Calculated properties

According to rev-vdW-DF2, MoO2Cl2 on Cl/Mo(110) at an Cl precoverage of 5.3 atoms/nm² (simulation cell of 1.12 nm² in the surface plane) (remark: the layer rearranges into a higher form than its reference, and a lower one may exist; an adsorbed state may be short-lived; it may split as it lands) has a shortest Mo_ads–Mo_surf distance of 2.53 angstrom, a d(Cl_ads–Mo_surf), shortest of 2.59 angstrom, a d(O_ads–Mo_surf), shortest of 2.06 angstrom, a r_max(Mo–Cl), adsorbate-internal bonds of 2.44 angstrom and a r_max(Mo–O), adsorbate-internal bonds of 2.13 angstrom.